formula; symmetry; method; result
Ca2Mg3Cu2; C2/m; r²SCAN; "elastic constant (C11) 60.2 GPa; elastic constant (C12) 32.3 GPa; elastic constant (C13) 22.1 GPa; elastic constant (C22) 63.4 GPa; elastic constant (C23) 39.3 GPa; elastic constant (C33) 68.3 GPa"
Fe3Pd3Pt2; Pmmm; r²SCAN; "elastic constant (C11) 254 GPa; elastic constant (C12) 177 GPa; elastic constant (C13) 166 GPa; elastic constant (C22) 258 GPa; elastic constant (C23) 162 GPa; elastic constant (C33) 280 GPa"
tetragonal Ni2ZnSi; #123; r²SCAN; "elastic constant (C11) 243 GPa; elastic constant (C12) 165 GPa; elastic constant (C13) 150 GPa; elastic constant (C33) 214 GPa; elastic constant (C44) 106 GPa; elastic constant (C66) 95.8 GPa"
rhombohedral magnesium arsenide; #167; r²SCAN; "elastic constant (C11) 115 GPa; elastic constant (C12) 43.9 GPa; elastic constant (C13) 28.7 GPa; elastic constant (C33) 61.6 GPa; elastic constant (C44) 25.6 GPa; elastic constant (C14) 2.2 GPa"
monoclinic MgSc2HfN4; #10; r²SCAN; "elastic constant (C11) 437 GPa; elastic constant (C12) 97.8 GPa; elastic constant (C13) 96.5 GPa; elastic constant (C22) 454 GPa; elastic constant (C23) 86.4 GPa; elastic constant (C33) 462 GPa"
monoclinic Li6B4O9; #14; r²SCAN; "elastic constant (C11) 76.0 GPa; elastic constant (C12) 25.1 GPa; elastic constant (C13) 48.9 GPa; elastic constant (C22) 144 GPa; elastic constant (C23) 36.7 GPa; elastic constant (C33) 182 GPa"
monoclinic La2NiPt; #11; r²SCAN; "elastic constant (C44) 18.6 GPa; elastic constant (C55) 16.1 GPa; elastic constant (C66) 27.8 GPa; elastic constant (C15) -2.1 GPa; elastic constant (C25) 2.8 GPa; elastic constant (C35) -2.8 GPa"
CaTi3Bi4; Fmmm; r²SCAN; "elastic constant (C11) 128 GPa; elastic constant (C12) 31.9 GPa; elastic constant (C13) 29.4 GPa; elastic constant (C22) 124 GPa; elastic constant (C23) 39.4 GPa; elastic constant (C33) 101 GPa"
tetragonal TiCoPdCu; #99; r²SCAN; "elastic constant (C11) 208 GPa; elastic constant (C12) 158 GPa; elastic constant (C13) 126 GPa; elastic constant (C33) 268 GPa; elastic constant (C44) 88.9 GPa; elastic constant (C66) 123 GPa"
trigonal TbAl3Cl12; #151; r²SCAN+rVV10; "elastic constant (C11) 13.3 GPa; elastic constant (C12) 8.7 GPa; elastic constant (C13) 4.4 GPa; elastic constant (C33) 14.8 GPa; elastic constant (C44) 2.9 GPa; elastic constant (C15) -0.2 GPa"
tetragonal ordered VW0.2Mo0.8; #123; r²SCAN; "elastic constant (C11) 401 GPa; elastic constant (C12) 162 GPa; elastic constant (C13) 163 GPa; elastic constant (C33) 399 GPa; elastic constant (C44) 41.9 GPa; elastic constant (C66) 43.5 GPa"
Péligot's salt (potassium chlorochromate); -; r²SCAN; "elastic constant (C44) 8.4 GPa; elastic constant (C55) 3.3 GPa; elastic constant (C66) 8.3 GPa; elastic constant (C15) 2.9 GPa; elastic constant (C25) 1.3 GPa; elastic constant (C35) -0.2 GPa"